First-principles data

At the harmonic transition-state theory on RPBE//rev-vdW-DF2 level, the reaction Rh(cod)(Cp)* → Rh(cyclo[CH2CH2CHCHCH2CHCHCH])(Cp)* + H* on Rh(111) precovered with 7.6 CO per nm² (1.57 nm² cell, cod: 1,5-cyclooctadiene) (remark: the barrier may be too high, as the path starts above the reactants' lowest state; may be too fast, as any rise to the separated fragments isn't counted; the reactant is unbound in this method, so this means little) shows a 200 °C forward rate constant, log10(k/s⁻¹) of 7.0, a 300 °C forward rate constant, log10(k/s⁻¹) of 8.2 and a 400 °C forward rate constant, log10(k/s⁻¹) of 9.0.